a Ge vacancy with added 2 H near the interface of pseudomorphic Si0.5Ge0.5 on Si(001) (Si$_{0.5}$Ge$_{0.5}$ side of interface 1, d = 3.5 Å) was studied in HSE06 (remark: one site in one model; one charge is only metastable; this method missed its lab check), where its (-1/-2) charge transition level above the VBM of Si$_{0.5}$Ge$_{0.5}$ equals 0.75 eV.
Within r2SCAN, interstitial O near the interface of HfO2/SiO2 on Si0.5Ge0.5(001) strained to Si (0.8 Å into the amorphous SiO2 from interface 1, the upper (001) face of Si0.5Ge0.5 against SiO2, bonded to 2 Si at charge 0, bonded to 2 Si at charge -2) (remark: one site in one model; one charge is only metastable; includes a wider rearrangement of the stack; its rebonding leaves an atom further out short of a bond; not converged with the cell's size; its depth differs with its charge; the same calculation in HSE06 missed its lab check) is found to have a (-1/-2) charge transition level above the VBM of Si$_{0.5}$Ge$_{0.5}$ of 0.57 eV.
interstitial O near the interface of SiO2 on Si0.5Ge0.5(001) strained to Si (0.8 Å into the Si0.5Ge0.5 from interface 2, bonded to 2 Si at charge 0, bonded to 2 Si at charge -2) was studied in TASK (remark: one site in one model; one charge is only metastable; the defect moves or rebonds away from this site; not converged with the cell's size; its depth differs with its charge; the same calculation in HSE06 missed its lab check), where its (0/-1) charge transition level above the VBM of Si$_{0.5}$Ge$_{0.5}$ equals 3.01 eV and its (0/-2) charge transition level above the VBM of Si$_{0.5}$Ge$_{0.5}$ equals 1.81 eV.